DFT results

compound & symmetry & system & functional & remark & formation energy [eV] \\
\hline
PtPdGeSi & Pmc21 & neutral Pd vacancy, 32-atom cell, from the pure elements & DFT-r2SCAN & - & 1.67 \\
rhombohedral In$_2$PAs & R3m & neutral arsenic-site vacancy, 28-atom supercell under +3% (0001) biaxial strain ({111} of the parent cubic lattice), pure-element chemical potentials & revTPSS & doubtful: it includes the strain energy of another functional's geometry & 2.78 \\
monoclinic InAl$_6$P$_7$ & Cm & neutral antisite indium on the aluminum sublattice (site 4 of 6), pure-element reservoirs, 42-atom supercell & DFT-PBEsol & - & 0.77 \\
alpha-Hf & - & neutral interstitial nitrogen atom, pure-element reservoirs, 36-atom supercell & SevenNet-0 (machine-learned potential) & - & -3.74 \\
trigonal WMoS$_2$Se$_2$ & P3m1 & neutral sulfur-site vacancy (site 1 of 4), pure-element reservoirs, 36-atom supercell & PBE+D3(BJ) & - & 3.47 \\
orthorhombic In$_5$AlSb$_6$ & Pmm2 & neutral antisite indium on the antimony sublattice (site 3 of 4), pure-element reservoirs, 24-atom supercell & DFT-PBEsol & - & 1.29 \\
MoAs & P63/mmc & neutral Mo vacancy (site 1 of 2), 32-atom cell, Mo-rich & DFT-PBEsol & - & 1.26 \\
rhombohedral Lu$_2$FeAl$_3$ & R$\bar{3}$m & neutral aluminum-site vacancy, pure-element reservoirs, 24-atom supercell & DFT-PBE & - & 2.22 \\